SiMe3(NEt2) adsorbed on α-cristobalite SiO2(101) with 2.4 OSiMe3 and 2.4 OH per nm², coverage 0.61 per nm², intact by HSE06-D3//r²SCAN+rVV10 (remark: not checked against measurements; one of several forms of this termination) → adsorption energy (negative if bound) -0.60 eV
pyrrole adsorbed on Si(100)-(2×1), with one H on each dimer atom, coverage 0.85 per nm², intact by r²SCAN+rVV10 (remark: not checked against measurements) → adsorption energy (negative if bound) -0.29 eV
HCl on 1 ML fcc-site H preadsorbed on Co(0001), coverage 1.19 per nm², intact by vdW-DF2 (remark: not checked against measurements) → adsorption energy (negative if bound) -0.15 eV
MoI4 surface species on tetragonal MoSi2(110) with Mo and Si in the outermost layer by r²SCAN+rVV10//rev-vdW-DF2 (remark: the same calculation in rev-vdW-DF2 missed its lab check) → adsorption energy (negative if bound) -6.12 eV, formation energy (against Mo(s), HI(g) and H2(g)) -7.47 eV
Ti(OiPr)4 adsorbed on TiN(111), with a full layer of NH in the places of the next N, coverage 0.68 per nm², intact by rev-vdW-DF2 (remark: not checked against measurements; an idealized termination) → adsorption energy (negative if bound) -0.97 eV
MeSO3H adsorbed on Ru(0001), with a full layer of H in fcc hollows, coverage 0.99 per nm², intact by vdW-DF2 (remark: not checked against measurements) → adsorption energy (negative if bound) -0.35 eV
O atom adsorbed on the clean Cu(100) surface, coverage 0.99 per nm² by r²SCAN+rVV10 (remark: this method missed its lab check) → adsorption energy (negative if bound) -5.21 eV, adsorption energy (against half a free O2 molecule) -2.38 eV
SiF3I/t-WSi2(112) (Si-terminated) by rev-vdW-DF2 (remark: this method missed its lab check) → adsorption energy (negative if bound) -0.38 eV, formation energy (against HF(g), SiH4(g), HI(g) and H2(g)) -4.80 eV
HF* on Ni/Si-terminated NiSi(111) by RPBE//rev-vdW-DF2 (remark: the same calculation in rev-vdW-DF2 missed its lab check) → adsorption energy (negative if bound) -0.06 eV
H2O bound to hydroxylated bixbyite-phase In2O3(111), areal density of bridging OH 3.4/nm², coverage 0.56 per nm², intact by HSE06-D3//r²SCAN+rVV10 (remark: not checked against measurements) → adsorption energy (negative if bound) -1.07 eV
EtSH adsorbed on bare α-MoO3(010), coverage 0.77 per nm², intact by r²SCAN+rVV10 (remark: not checked against measurements; the gap nearly closes, so it's sensitive to the cell and method) → adsorption energy (negative if bound) -0.27 eV
AlMe3 adsorbed on fluorinated bixbyite Y2O3(111), with 9.3 F per nm², coverage 0.52 per nm², intact by rev-vdW-DF2//r²SCAN+rVV10 (remark: not checked against measurements; one of several forms of this termination; counts from the monomer, though the vapour can be largely dimers) → adsorption energy (negative if bound) -1.80 eV
HNMe2 adsorbed on hydroxylated rutile SnO2(110), with 4.7 terminal OH and 4.7 bridging OH per nm², coverage 0.78 per nm², intact by rev-vdW-DF2//r²SCAN+rVV10 (remark: not checked against measurements; depends on the slab's thickness) → adsorption energy (negative if bound) -0.71 eV
AlH2I* on Al/Sc-terminated Al3Sc(111) by r²SCAN+rVV10//rev-vdW-DF2 (remark: the same calculation in rev-vdW-DF2 missed its lab check; some starts fell apart, so it may be short-lived) → adsorption energy (negative if bound) -2.06 eV, formation energy (against Al(s), HI(g) and H2(g)) -2.05 eV
SnMe4 adsorbed on hydroxylated α-Al2O3(0001), with 15.3 bridging OH per nm², coverage 0.73 per nm², intact by RPBE-D3//r²SCAN+rVV10 (remark: not checked against measurements) → adsorption energy (negative if bound) -0.59 eV
atomic F adsorbed on hydroxylated tetragonal SrTiO3(001), SrO-ended, with 3.3 OH that bridge two Sr and 3.3 lattice OH per nm², coverage 0.83 per nm² by r²SCAN+rVV10 (remark: not checked against measurements; the real surface's reconstruction is left out; the surface is metastable, as it has a lower form; a bond of the surface opens) → adsorption energy (negative if bound) -3.05 eV, adsorption energy (against half a free F2 molecule) -2.19 eV
H2S on clean InP(110), coverage 0.68 per nm², intact by RPBE-D3//r²SCAN+rVV10 (remark: the same calculation in r2SCAN+rVV10 missed its lab check) → adsorption energy (negative if bound) -0.75 eV
CH3 adsorbate on Al3Ti(110), Al-terminated by rev-vdW-DF2 (remark: this method missed its lab check) → adsorption energy (negative if bound) -1.94 eV, formation energy (against CH4(g) and H2(g)) 0.52 eV
CH4 precursor or reactant on an unpassivated β-Mo2N(001) surface, coverage 0.69 per nm², intact by rev-vdW-DF2 (remark: the same calculation in r2SCAN+rVV10 missed its lab check; the surface is metastable, as it has a lower form) → adsorption energy (negative if bound) -0.19 eV
SiMe3Cl adsorbed on hydroxylated anatase TiO2(001), with 4.7 terminal OH per nm², coverage 0.78 per nm², intact by r²SCAN+rVV10 (remark: not checked against measurements; the real surface's reconstruction is left out) → adsorption energy (negative if bound) -0.60 eV
HCN adsorbed on Si/Ti-terminated Ti5Si3(0001) by rev-vdW-DF2 (remark: this method missed its lab check; the program warned about an electronic state) → adsorption energy (negative if bound) -4.20 eV, formation energy (against CH4(g), NH3(g) and H2(g)) -0.99 eV
clean monoclinic ZrO2(-111) substrate after H2O adsorption, coverage 0.75 per nm², intact by RPBE-D3//r²SCAN+rVV10 (remark: at best metastable, as a reacted form is lower in r2SCAN+rVV10) → adsorption energy (negative if bound) -1.02 eV
Sn(NMe2)4 adsorbed on Mo(110), with half a layer of O in threefold hollows (2×1), coverage 0.89 per nm², intact by vdW-DF2 (remark: not checked against measurements) → adsorption energy (negative if bound) -1.80 eV
Ru(tmm)(CO)3 adsorbed on Al-terminated RuAl(100) precovered with 1.9 tmm per nm², 1.61 nm² cell, tmm: trimethylenemethane by r²SCAN+rVV10//rev-vdW-DF2 (remark: the same calculation in rev-vdW-DF2 missed its lab check on clean surfaces) → adsorption energy (negative if bound) -1.50 eV, change in adsorption energy from the clean surface (positive if weaker) 0.03 eV
HfCl4 adsorbed on the clean p(2×2) Si0.5Ge0.5(100) surface with buckled dimers, coverage 0.82 per nm², intact by RPA+rSE@PBEsol//r²SCAN+rVV10 (remark: not checked against measurements; one random arrangement of the alloy) → adsorption energy (negative if bound) -1.64 eV
GaMe3 adsorbed on amorphous Si3N4 with 4.3 NH2 and 4.3 NH per nm², coverage 0.86 per nm², intact by rev-vdW-DF2//r²SCAN+rVV10 (remark: not checked against measurements; one small patch, and a learned potential made the glass; the surface is metastable, as it has a lower form) → adsorption energy (negative if bound) -1.07 eV
Mo(C6H6)2-adsorbed hydroxylated m-HfO2 (-111) surface, 2.3 bridging and 2.3 terminal OH groups/nm², coverage 0.76 per nm², intact by ωB97M-V//r²SCAN+rVV10 (remark: not checked against measurements) → adsorption energy (negative if bound) -0.89 eV
Br* on Al-terminated γ-TiAl(110) by r²SCAN+rVV10//rev-vdW-DF2 (remark: the same calculation in rev-vdW-DF2 missed its lab check; the slab's lower magnetic state isn't used) → adsorption energy (negative if bound) -3.16 eV, formation energy (against HBr(g) and H2(g)) -1.47 eV
HfBr4 on clean Cu2O(111), coverage 0.81 per nm², intact by RPBE-D3//r²SCAN+rVV10 (remark: not checked against measurements; partly dissociated, with a bond stretched by over 18%; the gap nearly closes, so it's sensitive to the cell and method; the surface is metastable, as it has a lower form; a bond of the surface opens) → adsorption energy (negative if bound) -4.04 eV
adsorbed Al(CH3)3 on the Al/Ni-terminated (110) surface of NiAl at a cyclopentadienyl precoverage of 1.8 nm⁻², 1.64 nm² cell by optB88-vdW//rev-vdW-DF2 (remark: the same calculation in rev-vdW-DF2 missed its lab check on clean surfaces) → adsorption energy (negative if bound) -1.13 eV
SiO adsorbed on Si-terminated TaSi2(10-12) by rev-vdW-DF2 (remark: this method missed its lab check) → adsorption energy (negative if bound) -2.68 eV, formation energy (against H2O(g), SiH4(g) and H2(g)) -1.38 eV
HCl adsorbate on the clean (111) surface of iridium, coverage 0.98 per nm², intact by vdW-DF2 (remark: the same calculation in r2SCAN+rVV10 missed its lab check; at best metastable, as a reacted form is lower in r2SCAN+rVV10) → adsorption energy (negative if bound) -0.17 eV